Simulation summary

DFT-PBE predicts that RbVN$_2$ (space group I$\bar{4}$2d) has a ΔE$_f$ of -0.75 eV atom⁻¹.
DFT-r2SCAN predicts that Fe$_7$NiN$_2$ (space group Fm$\bar{3}$m) has a max. atomic moment of 3.10 μ_B, a magnetisation μ$_{0M}$ of 2.11 T, an absolute DOS spin polarization at E$_F$ of 42 % and an energy change from FM to the most stable non-FM ordering of 87 meV per magnetic atom.
DFT-r2SCAN gives Ca$_3$(CO$_2$)(SO$_4$)$_3$ (space group C222) a ΔE$_f$ of -2.22 eV atom⁻¹.
DFT-r2SCAN gives MgZnO$_2$ (space group P4/mmm) a ΔE$_f$ of -2.26 eV atom⁻¹.
DFT-r2SCAN gives CuHfF$_6$ (space group I4/mmm) a magnetization M of 0.12 Bohr magnetons per atom.
r²SCAN+rVV10 predicts that CsLuMnSe3 (space group Cmcm) has a max. atomic moment of 4.11 μ_B, a magnetisation μ$_{0M}$ of 0.00 T and an energy change from FM to the most stable non-FM ordering of -80 meV per magnetic atom.
PBEsol+DMFT at 600 K, paramagnetic predicts that Na$_4$FeO$_4$ (space group C2/c) (double counting: following, kelvin: 600) has a charge gap of the paramagnetic DMFT solution of 0.7 eV, a maximum persistent local magnetic moment along one axis in the paramagnetic state (DMFT) of 3.7 μ_B and a largest instantaneous local magnetic moment along one axis from DMFT of 3.86 μ_B.
DFT-HSE06 gives RhPS (space group P213) a calculated min. direct gap of 2.46 eV.
DFT-r2SCAN predicts that Sr$_3$Cu$_2$Fe$_2$O$_5$Se$_2$ (space group I4/mmm) has a crystal density of 5.82 g/cm³, a decomposition energy ΔE$_d$ (compound minus competing phases) of -18 meV atom⁻¹ and a cohesive energy per atom of 4.91 eV atom⁻¹.
DFT-PBE predicts that TiFe2As (space group I4/mmm) has a max. atomic moment of 0.95 μ_B, a magnetisation μ$_{0M}$ of 0.00 T, an absolute DOS spin polarization at E$_F$ of 0.0 % and an energy change from FM to the most stable non-FM ordering of -22 meV per magnetic atom.
r²SCAN+rVV10 predicts that Cs$_2$UO$_2$Br$_4$ (space group P2$_1$/c) has a magnetization M of 0.00 Bohr magnetons per atom.
DFT-r2SCAN predicts that Sr$_2$PI$_2$ (space group C2/m) (gap: HSE06, wavelength: 589, thickness: 500) has a calculated Kane energy parameter of the lowest vertical band-to-band transition of 0.20 eV.
DFT-r2SCAN predicts that Mn$_4$Co$_2$GaSi (space group C2) has a magnetization M of 2.08 Bohr magnetons per atom.
DFT-r2SCAN predicts that Ti6Ta4N5 (space group Amm2) has an atomic volume of 12.6 Å³ per atom.
DFT-HSE06 gives CsTl2LaF6 (space group P-3m1) a magnetization M of 0.00 Bohr magnetons per atom.
DFT-r2SCAN predicts that IrBi2 (space group P21/c) has an elastic shear modulus of 56 GPa and a Young's modulus of elasticity of 143 GPa.
DFT-r2SCAN predicts that CoNi$_5$ (space group C2/m) has a crystal density of 9.25 g/cm³, a decomposition energy ΔE$_d$ (compound minus competing phases) of 7 meV atom⁻¹, a cohesive energy per atom of 4.67 eV atom⁻¹ and a density of states at the Fermi level of 0.88 per eV per atom.
r²SCAN+rVV10 gives orthorhombic CrI$_2$ a magnetization M of 0.00 Bohr magnetons per atom.
DFT-PBE predicts that Ni$_6$AlSe$_2$ (space group I$\bar{4}$m2) (no spin) has an atomic volume of 13.9 Å³ per atom.
DFT-PBE predicts that MnF$_4$ (space group I4$_1$md) has a crystal density of 3.55 g/cm³, a decomposition energy ΔE$_d$ (compound minus competing phases) of 8 meV atom⁻¹ and a cohesive energy per atom of 3.96 eV atom⁻¹.
DFT-r2SCAN predicts that LiScTi$_2$O$_6$ (space group Pmc2$_1$) has a ΔE$_f$ of -3.33 eV atom⁻¹.
DFT-r2SCAN predicts that NiAs-type MgS has a B$_0$ of 79 GPa. As measured, MgS (Fm-3m) has a bulk modulus of 78.9 GPa.
PBE0 predicts that SbCN$_3$ (space group R$\bar{3}$c) has a ΔE$_f$ of 0.41 eV atom⁻¹.
r²SCAN+rVV10 predicts that Ba$_2$SbI (space group Fm$\bar{3}$m) has a crystal density of 5.68 g/cm³, a decomposition energy ΔE$_d$ (compound minus competing phases) of 76 meV atom⁻¹ and a cohesive energy per atom of 3.77 eV atom⁻¹.